PET-OMat-S (machine-learned potential) predicts that the (100) surface of Rh2Pt (Pnma) (5.4 Å film) has a surface energy of 2.32 J/m2.

MS0 gives the RbHgBr₃(001) surface (C2/m, no. 12) (10.2 Å thick film) (remark: doubtful: it includes the strain energy of another functional's geometry) a surface energy of 0.07 J/m2.

HSE06 predicts that the ordered Ge₂.₅Si₁.₅C(100) surface (Imm2, no. 44) (5.4 Å thick film) (remark: doubtful: it includes the strain energy of another functional's geometry) has a surface energy of 1.21 J/m2.

r2SCAN+SOC gives the Ti₅WGe₂Si₂(100) surface (Cmmm, no. 65) (3.5 Å thick film) a surface energy of 1.83 J/m2.

PBEsol gives the Hf₂NiAsP(101̄0) surface (P6₃/mmc, no. 194) (13.0 Å thick film) a surface energy of 2.06 J/m2.

PBEsol gives the VMoFe₂(110) surface (P4/mmm, no. 123) (3.9 Å thick film) (remark: doubtful) a surface energy of 2.91 J/m2.

r2SCAN predicts that the LaCoGe₂(001) surface (Cmcm, no. 63) (6.3 Å thick film) has a surface energy of 1.22 J/m2.

PBEsol predicts that the YScN₂(101̄0) surface (R3̄m, no. 166) (3.8 Å thick film) has a surface energy of 1.96 J/m2.

MACE-MPA-0 (machine-learned potential) gives the (100) surface of WNi3 (I4/mmm) (8.9 Å film) a surface energy of 2.89 J/m2.

PBEsol predicts that the Sc₂RuZn₂(110) surface (I4/mmm, no. 139) (4.5 Å thick film) has a surface energy of 1.43 J/m2.

r2SCAN+SOC predicts that the Ta₃WRu₂(101) surface (P4/mmm, no. 123) (12.0 Å thick film) (remark: doubtful: it includes the strain energy of another functional's geometry) has a surface energy of 3.27 J/m2.

PBEsol predicts that the Ti₄In₂C(001) surface (I4₁/amd, no. 141) (12.7 Å thick film) has a surface energy of 1.28 J/m2.

MACE-MPA-0 (machine-learned potential) gives the CoPt₃(100) surface (I4/mmm, no. 139) (7.6 Å thick film) a surface energy of 2.05 J/m2.

PBEsol gives the (110) surface of Gd3CuO6 (P-1) (5.9 Å film) (remark: doubtful: the cells may differ in a second way, such as a distortion that only some of them made, so their differences needn't come from the stated change) a surface energy of 0.87 J/m2.

HSE06 predicts that the CaRh₂GaGe(100) surface (I4mm, no. 107) (6.2 Å thick film) (remark: doubtful: it includes the strain energy of another functional's geometry) has a surface energy of 1.55 J/m2.

MACE-MPA-0 (machine-learned potential) predicts that the Fe₂Ni₅(112̄0) surface (R3̄m, no. 166) (6.1 Å thick film) has a surface energy of 2.59 J/m2.